Computed values

PBE0-D3(BJ)//ωB97X-D3(BJ) gives the gas-phase abstraction MoF6 + CH3 → MoF5 + CH3F (remark: the same calculation in ωB97M-V missed its lab check on transition metals' reaction enthalpies) an enthalpy change of the reaction at 298 K of -100.8 kJ mol⁻¹. optB88-vdW//r2SCAN+rVV10 gives the reaction RuO4 → RuO3* + O* at a full inhibitor layer of iodoethane (bound by EtI → C2H4* + I* + ½ H2; 2.5 per nm²) on bare (0001) face of ruthenium (lateral cell area: 1.57 nm²) (remark: not checked against measurements; the inhibitors move aside, over an unknown barrier) a ΔE, separated reactants → adsorbed products of -3.85 eV.